Calculated properties

We ran PBEsol+DMFT on Ba3 Nb2 O9 Sn1 in #164 (biaxial ε$_∥$ = +1%, (10$\bar{1}$0) plane) and found that its max. long-lived d moment (PM state) is 0.410 μ_B, its instantaneous d-shell moment (maximum over sites) is 1.505 μ_B and its quasiparticle mass enhancement 1/Z is 1.432. We ran PBEsol+DMFT on post-perovskite Fe2O3 in Cmcm and found that its max. long-lived d moment (PM state) is 4.743 μ_B and its instantaneous d-shell moment (maximum over sites) is 4.767 μ_B. We ran PBEsol+DMFT on Al1 C1 Mo1 Nb1 in #164 and found that its max. long-lived d moment (PM state) is 0.048 μ_B, its instantaneous d-shell moment (maximum over sites) is 1.739 μ_B and its quasiparticle mass enhancement 1/Z is 1.088. When Fe1 Mn2 Sn1 in #123 is calculated with PBEsol+DMFT, the max. long-lived d moment (PM state) is 2.627 μ_B and the instantaneous d-shell moment (maximum over sites) is 3.034 μ_B. When Ni1 Pd1 Pt2 Te8 in #2 is calculated with PBEsol+DMFT, the max. long-lived d moment (PM state) is 0.029 μ_B, the instantaneous d-shell moment (maximum over sites) is 0.719 μ_B and the quasiparticle mass enhancement 1/Z is 1.009. When Ga1 Pt1 V1 in #63 (uniaxial strain ε = -1.5% along [010]) is calculated with PBEsol+DMFT, the max. long-lived d moment (PM state) is 1.162 μ_B, the instantaneous d-shell moment (maximum over sites) is 2.203 μ_B and the quasiparticle mass enhancement 1/Z is 2.014. When Co1 Ge1 Mn2 in #123 (biaxial ε$_∥$ = +1.5%, (001) plane) is calculated with PBEsol+DMFT, the max. long-lived d moment (PM state) is 2.475 μ_B and the instantaneous d-shell moment (maximum over sites) is 2.928 μ_B. When Co2Ni3Pt3Al4 in Pm (at 5 GPa) is calculated with PBEsol+DMFT, the max. long-lived d moment (PM state) is 0.620 μ_B, the instantaneous d-shell moment (maximum over sites) is 1.541 μ_B and the quasiparticle mass enhancement 1/Z is 1.662. We ran PBEsol+DMFT on Ga2 Ni1 Zr6 in #189 and found that its max. long-lived d moment (PM state) is 0.014 μ_B, its instantaneous d-shell moment (maximum over sites) is 1.067 μ_B and its quasiparticle mass enhancement 1/Z is 1.012. We ran PBEsol+DMFT on Al1 Fe4 Ga1 N2 in #187 and found that its max. long-lived d moment (PM state) is 0.503 μ_B, its instantaneous d-shell moment (maximum over sites) is 1.831 μ_B and its quasiparticle mass enhancement 1/Z is 1.693. We ran PBEsol+DMFT on lanthanum chromate(V) in #15 and found that its max. long-lived d moment (PM state) is 0.950 μ_B, its instantaneous d-shell moment (maximum over sites) is 1.795 μ_B and its quasiparticle mass enhancement 1/Z is 2.328. When Cu1 In4 Mn1 Se8 in #160 is calculated with PBEsol+DMFT, the max. long-lived d moment (PM state) is 4.189 μ_B and the instantaneous d-shell moment (maximum over sites) is 4.275 μ_B. When Cr5 Fe1 in #65 is calculated with PBEsol+DMFT, the max. long-lived d moment (PM state) is 1.542 μ_B and the instantaneous d-shell moment (maximum over sites) is 2.220 μ_B. When Co2 In2 Ni1 in #160 is calculated with PBEsol+DMFT, the max. long-lived d moment (PM state) is 1.460 μ_B, the instantaneous d-shell moment (maximum over sites) is 1.778 μ_B and the quasiparticle mass enhancement 1/Z is 4.691. When Ir5 Mn2 Rh5 in #47 is calculated with PBEsol+DMFT, the max. long-lived d moment (PM state) is 2.714 μ_B and the instantaneous d-shell moment (maximum over sites) is 3.150 μ_B. When Br6 Ti1 Zn1 in #148 is calculated with PBEsol+DMFT, the max. long-lived d moment (PM state) is 0.000 μ_B and the instantaneous d-shell moment (maximum over sites) is 1.352 μ_B.